First-principles data

4H-silicon carbide, $\mathrm{C_{Si}}$-$\mathrm{Al_{Si}}$ associate, 4H, q = -1, Si site (4 × C at 1.88–1.89 Å) by DFT-r2SCAN → Bader charge of C (one atom 3.4 Å from the defect's centre) -2.78 e, Bader charge of Si (mean over 2 atoms 3.5 Å from the defect's centre) 2.73 e, Bader charge of Si (mean over 2 atoms 4.0 Å from the defect's centre) 2.71 e, Bader charge of Si (mean over 2 atoms 4.1 Å from the defect's centre) 2.74 e, Bader charge of Si (one atom 4.5 Å from the defect's centre) 2.71 e
clean Ru(0001) surface, C atom (in C7H9Ru; bonded to H, 2 C and Ru; one of 4 alike) of the adsorbed product of the step Ru(EtCp)2 → Ru(EtCp)* + EtCp*, at a coverage of 0.99/nm² by r2SCAN on r2SCAN+rVV10 geometries (remark: the product may have lower forms) → Bader charge of C (ground state) -0.13 e, Bader charge of C (with the core hole, counting its charge) -1.25 e, adsorbate's gain of Bader electrons with the core hole (which overstates the charge transfer) 0.87, range of the initial-state C 1s shifts over the like atoms (highest less lowest) 0.12 eV
bare monoclinic ZrO2(-111), C atom (bonded to 3 H and C; one of 4 alike) of intact adsorbed SiH2(NEt2)2, coverage 0.75 per nm² by r2SCAN on r2SCAN+rVV10 geometries → Bader charge of C (ground state) 0.00 e, Bader charge of C (with the core hole, counting its charge) -1.11 e, adsorbate's gain of Bader electrons with the core hole (which overstates the charge transfer) 0.10, range of the initial-state C 1s shifts over the like atoms (highest less lowest) 0.23 eV
silanol-terminated SiO$_2$ (α-cristobalite, (101) face) with 4.9 single ≡Si–OH sites per nm², C atom (bonded to 3 H and Al; one of 4 alike) of intact adsorbed [AlMe2Cl]2, at a coverage of 0.61/nm² by r2SCAN on r2SCAN+rVV10 geometries (remark: partly dissociated, with a bond stretched by over 18%) → Bader charge of C (ground state) -0.73 e, Bader charge of C (with the core hole, counting its charge) -1.36 e, adsorbate's gain of Bader electrons with the core hole (which overstates the charge transfer) 0.06, range of the initial-state C 1s shifts over the like atoms (highest less lowest) 0.55 eV
bare Co(0001), C atom (bonded to H, 2 C and Co; one of 5 alike) of intact adsorbed CoCp(CO)2, coverage 1.19 per nm² by r2SCAN on r2SCAN+rVV10 geometries → Bader charge of C (ground state) -0.13 e, Bader charge of C (with the core hole, counting its charge) -1.25 e, adsorbate's gain of Bader electrons with the core hole (which overstates the charge transfer) 0.77, range of the initial-state C 1s shifts over the like atoms (highest less lowest) 0.07 eV
bare Pd(111), C atom (in C5H5; bonded to H and 2 C, and to Pd of the surface; one of 5 alike) of reacted MgCp2 (split into C5H5Mg (on Pd) and C5H5 (on Pd)), coverage 0.95 per nm² by r2SCAN on r2SCAN+rVV10 geometries (remark: other products may be lower) → Bader charge of C (ground state) -0.10 e, Bader charge of C (with the core hole, counting its charge) -1.17 e, adsorbate's gain of Bader electrons with the core hole (which overstates the charge transfer) 0.84, range of the initial-state C 1s shifts over the like atoms (highest less lowest) 0.22 eV
clean Ir(111) surface, C atom (bonded to 2 H, N and C) of intact adsorbed HNEtMe, at a coverage of 0.98/nm² by r2SCAN on r2SCAN+rVV10 geometries → Bader charge of C (ground state) 0.28 e, Bader charge of C (with the core hole, counting its charge) -0.78 e, adsorbate's gain of Bader electrons with the core hole (which overstates the charge transfer) 0.40
amorphous Al$_2$O$_3$ bearing 7.2 fluorine atoms per square nanometer, C atom (bonded to 3 H and Al; one of 2 alike) of intact adsorbed AlMe2(OiPr), at a coverage of 0.90/nm² by r2SCAN on r2SCAN+rVV10 geometries (remark: one small patch, and a learned potential made the glass; the surface is metastable, as it has a lower form; a bond of the surface opens) → Bader charge of C (ground state) -0.75 e, Bader charge of C (with the core hole, counting its charge) -1.37 e, adsorbate's gain of Bader electrons with the core hole (which overstates the charge transfer) 0.06, range of the initial-state C 1s shifts over the like atoms (highest less lowest) 0.06 eV
bare Mo(110), C atom (bonded to H and 2 C, and to 3 Mo of the surface; one of 2 alike) of intact adsorbed Mo(C6H6)2, coverage 0.89 per nm² by r2SCAN on r2SCAN+rVV10 geometries (remark: partly dissociated, with a bond stretched by over 18%) → Bader charge of C (ground state) -0.38 e, Bader charge of C (with the core hole, counting its charge) -1.19 e, adsorbate's gain of Bader electrons with the core hole (which overstates the charge transfer) 0.85, range of the initial-state C 1s shifts over the like atoms (highest less lowest) 0.12 eV
clean Pt(111) surface, C atom (in C2H6Si; bonded to 3 H and Si; one of 2 alike) of the adsorbed product of the step SiMe3* → SiMe2* + Me* (earlier: SiMe3(NMe2) dissociates at its bond to NMe2), at a coverage of 0.94/nm² by r2SCAN on r2SCAN+rVV10 geometries (remark: the program warned about the relaxation's electronic state; the product may have lower forms) → Bader charge of C (ground state) -0.72 e, Bader charge of C (with the core hole, counting its charge) -1.37 e, adsorbate's gain of Bader electrons with the core hole (which overstates the charge transfer) 0.64
β-Si$_3$N$_4$ (0001) surface holding 6.0 F atoms and 6.0 NH species per nm², C atom (in C2H5; bonded to 2 H and C, and to Si of the surface) of reacted AlEt3 (split into C4H10AlF (with F from the slab, on F) and C2H5 (on Si)), at a coverage of 0.67/nm² by r2SCAN on r2SCAN+rVV10 geometries (remark: other products may be lower) → Bader charge of C (ground state) -0.69 e, Bader charge of C (with the core hole, counting its charge) -1.39 e, adsorbate's gain of Bader electrons with the core hole (which overstates the charge transfer) 0.24
hydroxylated monoclinic HfO$_2$($\bar{1}$11) slab carrying 2.3 terminal OH groups, 2.3 bridging OH groups and 2.3 H$_2$O molecules per square nanometer of surface, C atom (in C5H7O2; bonded to 3 H and C; C-C 1.49 Å) of reacted acetylacetone (enol) (split into C5H7O2 (on Hf) and H (on O)), at a coverage of 0.76/nm² by r2SCAN on r2SCAN+rVV10 geometries (remark: other products may be lower) → Bader charge of C (ground state) -0.01 e, Bader charge of C (with the core hole, counting its charge) -1.13 e, adsorbate's gain of Bader electrons with the core hole (which overstates the charge transfer) 0.11
In$_2$O$_3$(111) (bixbyite, clean surface), C atom (bonded to O and 2 C) of intact adsorbed acetylacetone (enol), at a coverage of 0.56/nm² by r2SCAN on r2SCAN+rVV10 geometries (remark: at best metastable, as a reacted form is lower) → Bader charge of C (ground state) 0.52 e, Bader charge of C (with the core hole, counting its charge) -0.57 e, adsorbate's gain of Bader electrons with the core hole (which overstates the charge transfer) 0.24
clean Rh(111) surface, C atom (bonded to 3 H and Pt, and to Rh of the surface) of intact adsorbed Pt(MeCp)Me3, at a coverage of 1.01/nm² by r2SCAN on r2SCAN+rVV10 geometries (remark: partly dissociated, with a bond stretched by over 18%) → Bader charge of C (ground state) -0.29 e, Bader charge of C (with the core hole, counting its charge) -1.09 e, adsorbate's gain of Bader electrons with the core hole (which overstates the charge transfer) 0.74
clean (100)-oriented TiN surface, C atom (in C4H10AlO; bonded to 3 H and C; one of 2 alike) of the adsorbed product of the step AlMe2(OiPr) → AlMe(OiPr)* + Me*, at a coverage of 0.86/nm² by r2SCAN on r2SCAN+rVV10 geometries (remark: the program warned about the relaxation's electronic state; the product may have lower forms; the hole is probably overscreened in this small cell; a charge-transfer final state, so the main line may lie higher) → Bader charge of C (with the core hole, counting its charge) -1.18 e, adsorbate's gain of Bader electrons with the core hole (which overstates the charge transfer) 0.65
clean Ge(100)-p(2×2) with buckled dimers, C atom (bonded to 2 H and 2 C; one of 2 alike) of intact adsorbed Ru(EtCp)2, at a coverage of 0.78/nm² by r2SCAN on r2SCAN+rVV10 geometries (remark: partly dissociated, with a bond stretched by over 18%) → Bader charge of C (ground state) 0.07 e, Bader charge of C (with the core hole, counting its charge) -1.11 e, adsorbate's gain of Bader electrons with the core hole (which overstates the charge transfer) 0.28, range of the initial-state C 1s shifts over the like atoms (highest less lowest) 0.15 eV
beta-Ga$_2$O$_3$ (010) (clean surface), C atom (in C4H10Ga; bonded to 2 H, C and Ga; C-C 1.53 Å, C-Ga 1.98 Å) of reacted GaEt3 (split into C4H10Ga (on O) and C2H5 (on Ga)), at a coverage of 0.73/nm² by r2SCAN on r2SCAN+rVV10 geometries (remark: the surface is metastable, as it has a lower form; other products may be lower) → Bader charge of C (ground state) -0.39 e, Bader charge of C (with the core hole, counting its charge) -1.20 e, adsorbate's gain of Bader electrons with the core hole (which overstates the charge transfer) 0.20
clean Cu(100) surface, C atom (bonded to 3 H and C) of intact adsorbed EtSH, at a coverage of 0.99/nm² by r2SCAN on r2SCAN+rVV10 geometries → Bader charge of C (ground state) 0.07 e